DFT results

[PBEsol] Sc3Co2Zn3 (space group P-62m): average DOS within approximately ±0.4 eV of the Fermi level = 0.796 states/eV per atom
[HSE06] La2BiO2 (space group I4/mmm), Nb substituting for La, 10% Nb: average DOS within approximately ±0.4 eV of the Fermi level = 0.236 states/eV per atom
[r²SCAN-L] TiCu2 (space group Fd-3m), Ta substituting for Ti, 1 in 8: average DOS within approximately ±0.4 eV of the Fermi level = 0.951 states/eV per atom, spin polarization near the Fermi level = 24.73 %, largest local magnetic moment (spin contribution) = 1.161 Bohr magnetons
[r2SCAN] trigonal WMoCuAl₉ (space group P312): average DOS within approximately ±0.4 eV of the Fermi level = 0.450 states/eV per atom
[rev-vdW-DF2] trigonal La₂Zn₃Al₆ (space group P31m), Zr on the La site (ZrLa), 1 in 6: average DOS within approximately ±0.4 eV of the Fermi level = 0.274 states/eV per atom
[r2SCAN] tetragonal YMn₂B₂ (space group I4/mmm), neutral Mn vacancy defect (VMn), 25-atom cell: average DOS within approximately ±0.4 eV of the Fermi level = 0.456 states/eV per atom, spin polarization near the Fermi level = -11.17 %, total magnetization of the cell = 16.97 Bohr magnetons, largest local magnetic moment (spin contribution) = 2.439 Bohr magnetons
[mBEEF] tetragonal Rh₂AuIn (space group P4/mmm): average DOS within approximately ±0.4 eV of the Fermi level = 0.824 states/eV per atom
[PBEsol] Pu2Zn3Pd (space group R-3m) (remark: not the ground state): average DOS within approximately ±0.4 eV of the Fermi level = 1.964 states/eV per atom, spin polarization near the Fermi level = 65.56 %, largest local magnetic moment (spin contribution) = 5.052 Bohr magnetons, alloy formation enthalpy from the Fd3̄m parent compounds PuZn₂ and PuPd₂ = -24.76 meV/atom
[BEEF-vdW] monoclinic Ni₂GaP (space group P2₁/c): average DOS within approximately ±0.4 eV of the Fermi level = 0.333 states/eV per atom
[PBEsol] enargite-type Cu₃SbS₄: average DOS within approximately ±0.4 eV of the Fermi level = 0.334 states/eV per atom
[r²SCAN+D3(BJ)] monoclinic Hf₄S₃Se₃Te₂ (space group Cm), As on the Se site (AsSe) (site 2 of 3), 1 in 6: average DOS within approximately ±0.4 eV of the Fermi level = 0.147 states/eV per atom
[HSE06] tetragonal Sc₂Rh₄ZnGa (space group P4/mmm), neutral Rh-on-Ga antisite defect (RhGa), 32-atom cell: average DOS within approximately ±0.4 eV of the Fermi level = 0.342 states/eV per atom